BiCrO3 (Pnma)
functional: HSE06 hybrid DFT
electronic permittivity: 6.53
refractive index: 2.55
birefringence: 0.037
reflectance below the gap: 0.191
electronic polarisability: 9.02 Å³ per formula unit

rhombohedral AgAsS2 (No. 148)
functional: r2SCAN meta-GGA
hole Frohlich coupling: 1.54
hole polaron binding: 34 meV
mean longitudinal polar phonon: 22 meV

orthorhombic tellurium dioxide (TeO2) (No. 46)
functional: r2SCAN meta-GGA
highest polar longitudinal frequency: 816 cm-1

tetragonal AgInSiSe4 (No. 82), T = 600 K
functional: r2SCAN+rVV10
lattice thermal conductivity: 0.70 W/(m K)
isotopically pure lattice thermal conductivity: 0.70 W/(m K)
lattice thermal conductivity in 100 nm grains: 0.56 W/(m K)
lattice thermal diffusivity: 0.46 mm²/s
isochoric heat capacity: 1.51 MJ/(m³ K)
heat capacity weighted anharmonic linewidth percent of frequency: 6.5

monoclinic boron sulfide (B2S3) (No. 14)
functional: r2SCAN+rVV10
nearest neighbours (B–S): 1.79 Å

In7AlAs8 (F-43m)
functional: r2SCAN with spin–orbit coupling
remark: The undoped crystal's own electrons and holes change the coefficient by 10 μV/K or more up to 10¹⁸ per cm³ at 600 K and up to 10¹⁹ at 900 K, and the second set's often at heavier doping and lower temperature too. Those values, of which some even have their sign reversed, hang on the gap, and on giving electrons and holes the same relaxation time. r2SCAN usually makes a gap too narrow. HSE06 gives these bands a gap of 0.63 eV
undoped Seebeck coefficient (300 K): -445 μV/K
undoped Seebeck coefficient (600 K): -214 μV/K
undoped Seebeck coefficient (900 K): -143 μV/K

β-aluminum fluoride, T = 300 K
functional: r2SCAN meta-GGA
lattice thermal conductivity (a): 10 W/(m K)
lattice thermal conductivity (b): 8.7 W/(m K)
lattice thermal conductivity (c): 14 W/(m K)
measured: AlF3 (phase not stated): thermal conductivity 0.31 W/(m K) (cross-plane, 0.194-0.544 um film on sapphire)

orthorhombic Ni(O2)2F2 (No. 29)
functional: r2SCAN+rVV10 and HSE06
elastic constant (C44): 4.7 GPa
elastic constant (C55): 9.6 GPa
elastic constant (C66): 5.7 GPa

rhombohedral AlSiP (No. 160), T = 300 K
functional: r2SCAN meta-GGA
frequency below which heat is carried in 100 nm grains (50%): 153 cm-1
frequency below which heat is carried in 100 nm grains (90%): 273 cm-1

titanium dioxide-II
functional: r2SCAN meta-GGA
vibrational free energy (50 K): 73 meV/atom
vibrational free energy (100 K): 72 meV/atom
vibrational free energy (200 K): 66 meV/atom
vibrational free energy (298 K): 54 meV/atom
vibrational free energy (600 K): -20 meV/atom
vibrational free energy (1000 K): -173 meV/atom

Ag2CuTaTe4 (P-42m)
functional: HSE06 with spin–orbit coupling
undoped conductivity over relaxation time (a, 900 K): 0.00036 ×10¹⁸ per Ω m s
undoped conductivity over relaxation time (c, 900 K): 0.00025 ×10¹⁸ per Ω m s

hexagonal CaAl9ZrO15(BO3) (No. 176), T = 300 K
functional: r2SCAN meta-GGA
lattice thermal conductivity: 6.4 W/(m K)
isotopically pure lattice thermal conductivity: 6.5 W/(m K)
lattice thermal conductivity in 100 nm grains: 4.7 W/(m K)
lattice thermal diffusivity: 2.2 mm²/s
isochoric heat capacity: 2.88 MJ/(m³ K)
heat capacity weighted anharmonic linewidth percent of frequency: 1.3

monoclinic MgZn2Te3 (No. 9), T = 300 K
functional: r2SCAN+rVV10
cubic forces at classical thermal displacements percent of harmonic: 22
four phonon percent of heat carrying phonons scattering: 21

La2MgPdO6 (P21/c)
functional: r2SCAN meta-GGA
hole Frohlich coupling: 3.97
hole polaron binding: 226 meV
hole polaron mass: 8.6 m_e
mean longitudinal polar phonon: 54 meV

MgFeGaO4 (Imma)
functional: r2SCAN+U
vibrational free energy (50 K): 71 meV/atom
vibrational free energy (100 K): 70 meV/atom
vibrational free energy (200 K): 64 meV/atom
vibrational free energy (298 K): 51 meV/atom
vibrational free energy (600 K): -25 meV/atom
vibrational free energy (1000 K): -180 meV/atom

orthorhombic YMgScS4 (No. 74), conduction-band electrons
functional: HSE06 with spin–orbit coupling
Seebeck coefficient at 900 K (doping 1e+18 per cm³): -575 μV/K
Seebeck coefficient at 900 K (doping 1e+19 per cm³): -379 μV/K
Seebeck coefficient at 900 K (doping 1e+20 per cm³): -204 μV/K
Seebeck coefficient at 900 K (doping 1e+21 per cm³): -107 μV/K

half-Heusler NbRuSb
functional: HSE06 with spin–orbit coupling
undoped carriers of each sign (600 K): 6.2e+15 per cm³
undoped carriers of each sign (900 K): 3.2e+17 per cm³

tetragonal copper selenophosphate (Cu3PSe4) (No. 121)
functional: r2SCAN meta-GGA
energy of formation: -0.20 eV per atom

tetragonal Sc3GeN (No. 127)
functional: r2SCAN meta-GGA
percent change of axes for 1 percent of volume (a): 0.32
percent change of axes for 1 percent of volume (c): 0.37

orthorhombic K2Ni3S4 (No. 70), hole-type charge carriers
functional: HSE06 with spin–orbit coupling
Seebeck coefficient at 300 K (doping 1e+18 per cm³): 645 μV/K
Seebeck coefficient at 300 K (doping 1e+19 per cm³): 447 μV/K
Seebeck coefficient at 300 K (doping 1e+20 per cm³): 249 μV/K
Seebeck coefficient at 300 K (doping 1e+21 per cm³): 64 μV/K

La2Ta2O7F2 (C2/m)
functional: r2SCAN meta-GGA
vibrational free energy (50 K): 59 meV/atom
vibrational free energy (100 K): 57 meV/atom
vibrational free energy (200 K): 46 meV/atom
vibrational free energy (298 K): 27 meV/atom
vibrational free energy (600 K): -69 meV/atom
vibrational free energy (1000 K): -253 meV/atom

monoclinic potassium chlorochromate (KCrO3Cl) (No. 14), hole-type charge carriers
functional: r2SCAN with spin–orbit coupling
remark: The holes are so heavy that they may hop rather than move in bands, which the calculation assumes
Seebeck coefficient at 900 K (doping 1e+18 per cm³): 823 μV/K
Seebeck coefficient at 900 K (doping 1e+19 per cm³): 625 μV/K
Seebeck coefficient at 900 K (doping 1e+20 per cm³): 426 μV/K
Seebeck coefficient at 900 K (doping 1e+21 per cm³): 225 μV/K

orthorhombic alumina (Al2O3) (No. 33), T = 600 K
functional: r2SCAN meta-GGA
frequency below which heat is carried in 100 nm grains (50%): 123 cm-1
frequency below which heat is carried in 100 nm grains (90%): 426 cm-1

monoclinic ordered BaTe0.2S0.8 (No. 12)
functional: r2SCAN+rVV10
volume: 34.6 Å³ per atom